DFT results

scalar-relativistic PBE0 predicts that a single gas-phase pair of neutral Li and F atoms (head-on approach along the lowest potential curve found, at the stated c.m. energy) (remark: not checked against measurements) has a minimum approach distance at an energy of 1 eV of 1.027 Å, a minimum approach distance at an energy of 3 eV of 0.984 Å, a minimum approach distance at an energy of 10 eV of 0.880 Å, a minimum approach distance at an energy of 30 eV of 0.717 Å, a minimum approach distance at an energy of 100 eV of 0.4592 Å and a minimum approach distance at an energy of 300 eV of 0.2936 Å.
scalar-relativistic r²SCAN predicts that a single gas-phase pair of neutral Y and Re atoms (head-on approach along the lowest potential curve found, at the stated c.m. energy) (remark: not checked against measurements; lacks spin-orbit coupling, which matters here) has a minimum approach distance at an energy of 1 eV of 1.800 Å, a minimum approach distance at an energy of 3 eV of 1.725 Å, a minimum approach distance at an energy of 10 eV of 1.583 Å, a minimum approach distance at an energy of 30 eV of 1.398 Å and a minimum approach distance at an energy of 100 eV of 1.162 Å.
scalar-relativistic ωB97M-V gives a single gas-phase pair of neutral Rb and Pd atoms (head-on approach along the lowest potential curve found, at the stated c.m. energy) (remark: not checked against measurements) a minimum approach distance at an energy of 1000 eV of 0.665 Å and a minimum approach distance at an energy of 3000 eV of 0.4716 Å.
scalar-relativistic LDA predicts that a single gas-phase pair of neutral Ni and Cu atoms (head-on approach along the lowest potential curve found, at the stated c.m. energy) (remark: not checked against measurements) has a minimum approach distance at an energy of 1 eV of 1.587 Å, a minimum approach distance at an energy of 3 eV of 1.515 Å, a minimum approach distance at an energy of 10 eV of 1.368 Å, a minimum approach distance at an energy of 30 eV of 1.184 Å, a minimum approach distance at an energy of 100 eV of 0.958 Å and a minimum approach distance at an energy of 300 eV of 0.745 Å.
scalar-relativistic CCSD(T) predicts that a single gas-phase pair of neutral Mn and Zn atoms (head-on approach along the lowest potential curve found, at the stated c.m. energy) (remark: not checked against measurements; less sure, as one determinant describes the pair poorly) has a minimum approach distance at an energy of 3 eV of 1.944 Å and a minimum approach distance at an energy of 30 eV of 1.268 Å.
scalar-relativistic r²SCAN predicts that an isolated pair of neutral Fe and Nb atoms (lowest electronic state found, head-on collision, by centre-of-mass energy) (remark: not checked against measurements) has a minimum approach distance at an energy of 1000 eV of 0.594 Å and a minimum approach distance at an energy of 3000 eV of 0.413 Å.
scalar-relativistic r²SCAN gives a single gas-phase pair of neutral H and Co atoms (head-on approach along the lowest potential curve found, at the stated c.m. energy) (remark: not checked against measurements) a minimum approach distance at an energy of 300 eV of 0.2818 Å, a minimum approach distance at an energy of 1000 eV of 0.1547 Å and a minimum approach distance at an energy of 3000 eV of 0.0766 Å.
scalar-relativistic LDA predicts that a single gas-phase pair of neutral Ti and Nb atoms (head-on approach along the lowest potential curve found, at the stated c.m. energy) (remark: not checked against measurements) has a minimum approach distance at an energy of 1 eV of 1.511 Å, a minimum approach distance at an energy of 3 eV of 1.471 Å, a minimum approach distance at an energy of 10 eV of 1.373 Å, a minimum approach distance at an energy of 30 eV of 1.224 Å, a minimum approach distance at an energy of 100 eV of 1.007 Å and a minimum approach distance at an energy of 300 eV of 0.798 Å.
scalar-relativistic CCSD(T) gives an isolated pair of neutral Mg and Fe atoms (lowest electronic state found, head-on collision, by centre-of-mass energy) (remark: not checked against measurements) a minimum approach distance at an energy of 3000 eV of 0.2808 Å.
scalar-relativistic PBE0 gives a single gas-phase pair of neutral Co and Ag atoms (head-on approach along the lowest potential curve found, at the stated c.m. energy) (remark: not checked against measurements) a minimum approach distance at an energy of 1000 eV of 0.607 Å and a minimum approach distance at an energy of 3000 eV of 0.4341 Å.
scalar-relativistic CCSD(T) gives a single gas-phase pair of neutral Mg and Pb atoms (head-on approach along the lowest potential curve found, at the stated c.m. energy) (remark: not checked against measurements; lacks spin-orbit coupling, which matters here) a minimum approach distance at an energy of 1 eV of 2.145 Å, a minimum approach distance at an energy of 3 eV of 1.955 Å, a minimum approach distance at an energy of 10 eV of 1.660 Å, a minimum approach distance at an energy of 30 eV of 1.361 Å and a minimum approach distance at an energy of 100 eV of 1.061 Å.
scalar-relativistic ωB97M-V gives a single gas-phase pair of neutral Se and Mo atoms (head-on approach along the lowest potential curve found, at the stated c.m. energy) (remark: not checked against measurements) a minimum approach distance at an energy of 1000 eV of 0.626 Å and a minimum approach distance at an energy of 3000 eV of 0.4515 Å.
scalar-relativistic PBE0 predicts that an isolated pair of neutral Cr atoms (lowest electronic state found, head-on collision, by centre-of-mass energy) (remark: not checked against measurements) has a minimum approach distance at an energy of 1000 eV of 0.507 Å and a minimum approach distance at an energy of 3000 eV of 0.3415 Å.
scalar-relativistic r²SCAN predicts that an isolated pair of neutral Al and Tl atoms (lowest electronic state found, head-on collision, by centre-of-mass energy) (remark: not checked against measurements; lacks spin-orbit coupling, which matters here) has a minimum approach distance at an energy of 1 eV of 1.981 Å, a minimum approach distance at an energy of 3 eV of 1.845 Å, a minimum approach distance at an energy of 10 eV of 1.609 Å, a minimum approach distance at an energy of 30 eV of 1.348 Å and a minimum approach distance at an energy of 100 eV of 1.063 Å.
scalar-relativistic r²SCAN predicts that a single gas-phase pair of neutral Te and W atoms (head-on approach along the lowest potential curve found, at the stated c.m. energy) (remark: not checked against measurements) has a minimum approach distance at an energy of 300 eV of 1.000 Å, a minimum approach distance at an energy of 1000 eV of 0.747 Å and a minimum approach distance at an energy of 3000 eV of 0.551 Å.
scalar-relativistic ωB97M-V gives a single gas-phase pair of neutral Sr and Au atoms (head-on approach along the lowest potential curve found, at the stated c.m. energy) (remark: not checked against measurements) a minimum approach distance at an energy of 1000 eV of 0.718 Å and a minimum approach distance at an energy of 3000 eV of 0.524 Å.
scalar-relativistic Hartree-Fock gives a single gas-phase pair of neutral Se and Xe atoms (head-on approach along the lowest potential curve found, at the stated c.m. energy) (remark: not checked against measurements) a minimum approach distance at an energy of 1 eV of 2.822 Å, a minimum approach distance at an energy of 3 eV of 2.249 Å, a minimum approach distance at an energy of 10 eV of 1.845 Å, a minimum approach distance at an energy of 30 eV of 1.548 Å, a minimum approach distance at an energy of 100 eV of 1.220 Å and a minimum approach distance at an energy of 300 eV of 0.937 Å.
scalar-relativistic LDA gives a single gas-phase pair of neutral K and Lu atoms (head-on approach along the lowest potential curve found, at the stated c.m. energy) (remark: not checked against measurements) a minimum approach distance at an energy of 1 eV of 2.352 Å, a minimum approach distance at an energy of 3 eV of 2.043 Å, a minimum approach distance at an energy of 10 eV of 1.694 Å, a minimum approach distance at an energy of 30 eV of 1.388 Å, a minimum approach distance at an energy of 100 eV of 1.074 Å and a minimum approach distance at an energy of 300 eV of 0.828 Å.
scalar-relativistic Hartree-Fock predicts that an isolated pair of neutral Cr and W atoms (lowest electronic state found, head-on collision, by centre-of-mass energy) (remark: not checked against measurements) has a minimum approach distance at an energy of 300 eV of 0.841 Å, a minimum approach distance at an energy of 1000 eV of 0.631 Å and a minimum approach distance at an energy of 3000 eV of 0.4545 Å.
scalar-relativistic ωB97M-V gives a single gas-phase pair of neutral Mg and Mn atoms (head-on approach along the lowest potential curve found, at the stated c.m. energy) (remark: not checked against measurements) a minimum approach distance at an energy of 1000 eV of 0.4245 Å and a minimum approach distance at an energy of 3000 eV of 0.2771 Å.
scalar-relativistic Hartree-Fock predicts that a single gas-phase pair of neutral Be and Mn atoms (head-on approach along the lowest potential curve found, at the stated c.m. energy) (remark: not checked against measurements) has a minimum approach distance at an energy of 1 eV of 2.134 Å, a minimum approach distance at an energy of 3 eV of 1.773 Å, a minimum approach distance at an energy of 10 eV of 1.268 Å, a minimum approach distance at an energy of 30 eV of 0.929 Å, a minimum approach distance at an energy of 100 eV of 0.673 Å and a minimum approach distance at an energy of 300 eV of 0.4657 Å.
scalar-relativistic Hartree-Fock predicts that a single gas-phase pair of neutral Mn and Kr atoms (head-on approach along the lowest potential curve found, at the stated c.m. energy) (remark: not checked against measurements) has a minimum approach distance at an energy of 1 eV of 2.647 Å, a minimum approach distance at an energy of 3 eV of 2.144 Å, a minimum approach distance at an energy of 10 eV of 1.723 Å, a minimum approach distance at an energy of 30 eV of 1.386 Å, a minimum approach distance at an energy of 100 eV of 1.058 Å and a minimum approach distance at an energy of 300 eV of 0.809 Å.
scalar-relativistic r²SCAN gives a single gas-phase pair of neutral Ne and Re atoms (head-on approach along the lowest potential curve found, at the stated c.m. energy) (remark: not checked against measurements; lacks spin-orbit coupling, which matters here) a minimum approach distance at an energy of 1 eV of 2.143 Å, a minimum approach distance at an energy of 3 eV of 1.816 Å, a minimum approach distance at an energy of 10 eV of 1.487 Å, a minimum approach distance at an energy of 30 eV of 1.228 Å and a minimum approach distance at an energy of 100 eV of 0.950 Å.
scalar-relativistic CCSD(T) predicts that an isolated pair of neutral He and Ge atoms (lowest electronic state found, head-on collision, by centre-of-mass energy) (remark: not checked against measurements) has a minimum approach distance at an energy of 1000 eV of 0.2293 Å and a minimum approach distance at an energy of 3000 eV of 0.1299 Å.